Calculated properties

Crystal & Symmetry & System & Method & Remark & Result \\
\hline
B₇ReY₃ & Cmcm & after r2SCAN structural relaxation, unit cell with a < c < b & r2SCAN+SOC & - & Sharvin conductance per unit area through the (111) plane 0.240 ×10¹⁵ S/m² \\
CaInPt & Pnma & r²SCAN geometry, b < a < c setting & r2SCAN+SOC & - & Sharvin conductance per unit area through the (001) plane 0.290 ×10¹⁵ S/m²; Sharvin conductance per unit area through the (100) plane 0.342 ×10¹⁵ S/m²; Sharvin conductance per unit area through the (010) plane 0.519 ×10¹⁵ S/m²; Sharvin conductance per unit area through the (110) plane 0.494 ×10¹⁵ S/m²; Sharvin conductance per unit area through the (101) plane 0.338 ×10¹⁵ S/m²; Sharvin conductance per unit area through the (011) plane 0.487 ×10¹⁵ S/m² \\
GaHf₂ & I4/mcm & DFT-r2SCAN optimised crystal structure & DFT (PBEsol) & - & Sharvin conductance per unit area through the (001) plane 0.753 ×10¹⁵ S/m²; Sharvin conductance per unit area through the (100) plane 0.529 ×10¹⁵ S/m²; Sharvin conductance per unit area through the (110) plane 0.523 ×10¹⁵ S/m²; Sharvin conductance per unit area through the (101) plane 0.722 ×10¹⁵ S/m²; Sharvin conductance per unit area through the (111) plane 0.685 ×10¹⁵ S/m² \\
Pd₅Sr & P6/mmm & DFT-r2SCAN optimised crystal structure & hybrid DFT (HSE06) & - & Sharvin conductance per unit area through the (0001) plane 0.770 ×10¹⁵ S/m²; Sharvin conductance per unit area through the (101̄0) plane 0.525 ×10¹⁵ S/m²; Sharvin conductance per unit area through the (112̄0) plane 0.527 ×10¹⁵ S/m²; Sharvin conductance per unit area through the (101̄1) plane 0.739 ×10¹⁵ S/m² \\
B2 MgAg & Pm-3m & - & r2SCAN+SOC & not checked against measurements & Sharvin conductance per unit area through the (001) plane 0.787 ×10¹⁵ S/m²; Sharvin conductance per unit area through the (110) plane 0.795 ×10¹⁵ S/m²; Sharvin conductance per unit area through the (111) plane 0.846 ×10¹⁵ S/m²; direction-averaged specific Sharvin conductance 0.808 ×10¹⁵ S/m² \\
PdCu4 & P42/m & r2SCAN structure & hybrid DFT (HSE06) & - & Sharvin conductance per unit area through the (001) plane 0.816 ×10¹⁵ S/m²; Sharvin conductance per unit area through the (100) plane 0.699 ×10¹⁵ S/m²; Sharvin conductance per unit area through the (110) plane 0.705 ×10¹⁵ S/m²; Sharvin conductance per unit area through the (101) plane 0.739 ×10¹⁵ S/m²; Sharvin conductance per unit area through the (111) plane 0.712 ×10¹⁵ S/m² \\
SrPdSi & P213 & r2SCAN structure & LAK & - & Sharvin conductance per unit area through the (001) plane 0.172 ×10¹⁵ S/m²; Sharvin conductance per unit area through the (110) plane 0.182 ×10¹⁵ S/m²; Sharvin conductance per unit area through the (111) plane 0.188 ×10¹⁵ S/m² \\
AsCuLi₂ & P6₃/mmc & DFT-r2SCAN optimised crystal structure & DFT (PBEsol) & - & Sharvin conductance per unit area through the (0001) plane 0.0699 ×10¹⁵ S/m²; Sharvin conductance per unit area through the (101̄0) plane 0.178 ×10¹⁵ S/m²; Sharvin conductance per unit area through the (112̄0) plane 0.179 ×10¹⁵ S/m²; Sharvin conductance per unit area through the (101̄1) plane 0.167 ×10¹⁵ S/m² \\